compound; space group; system; theory; calculated band gap E_g [eV]
scandium aluminum nitride (Sc3AlN4); Pm-3m; +1.5% (001) biaxial strain; WC; 0.29
intermetallic YPd; Cmcm; -2.4% uniaxial deformation along [010]; HSE; 0.00
cadmium gallium fluoride (CdGaF6); R-3; -; HSE12s; 0.00
SnSTe; I212121; -2% uniaxial strain along [100]; DD-RSH-CAM+SOC; 2.14
Li4CuNBrCl; Imm2; -1% biaxial strain in the (010) plane; evGW@r2SCAN; 2.62
intermetallic Au3Ga2; P-3m1; -; GGA-PBEsol; 0.00
Hf3Cu2; I4/mmm; at 4 GPa; HSEsol; 0.00
AlBN2; P3m1; under biaxial strain of +1% in the (0001) plane, other dimensions fixed; rSCAN; 5.01